Crystal & Space group & Functional & Result \\
\hline
monoclinic CsCdAsS3 & P2_1/c & r²SCAN+rVV10 & E_form -0.82 eV/atom \\
MgIrB4 & Pbam & r2SCAN & CIE L* 69; CIE 1976 a* coordinate -3; CIELAB b* 3; chroma (C*ab) 4 \\